Simulation summary

optB88-vdW//rev-vdW-DF2 gives cyclo[C(CHCH)CHCHCHCH]_ads → cyclo[C(CHC)CHCHCHCH]_ads + H_ads at the ruthenium (0001) surface (remark: the same calculation in rev-vdW-DF2 missed its lab check) a barrier height from the adsorbed reactant to the transition state of 0.40 eV.

optB88-vdW//rev-vdW-DF2 predicts that the reaction Mo((CH3)3CN)2(N(CH3)2)2* → Mo((CH3)3CN)2(N(CH3)2)* + N(CH3)2* on Mo(110) precovered with 9.1 O per nm² (cell cross-section 1.75 nm^2) (remark: the same calculation in rev-vdW-DF2 missed its lab check on clean surfaces' barriers; the layer rearranges into a higher form than its reference, and a lower one may exist; the saddle has no imaginary mode on a rigid slab) has a barrier height from the adsorbed reactant to the transition state of 0.25 eV.